Simulation summary

cubic Lu₃YO (Pm-3m), under 0.5 GPa pressure by PBEsol (remark: without LO-TO splitting) -> highest zone-center phonon frequency 270 cm⁻¹
cubic Ti₃Sn (Pm-3m), +1% [111] uniaxial strain by PBEsol -> density of states within about 0.2 eV of the Fermi level 1.465 states/eV per atom, energy relative to the unstrained cell 1.205 meV/atom, uniaxial stress, positive in tension 2.170 GPa
trigonal Nb₄V₂CN₅ (P3m1) by PBEsol+DMFT -> largest lasting moment of a d shell in the paramagnet 0.174 μB, largest instantaneous moment of a d shell 1.715 μB, mass enhancement of the quasiparticles 1.197
TiMoS3Se (P3m1), +2.25% uniaxial strain along [11-20], other dimensions held by GFN1-xTB (tight binding) (remark: doubtful: it relaxed to a cell whose proportions differ from the given one's by over 8%) -> density of states within about 0.2 eV of the Fermi level 0.693 states/eV per atom, energy relative to the unstrained cell 3.662 meV/atom, uniaxial stress, positive in tension 2.783 GPa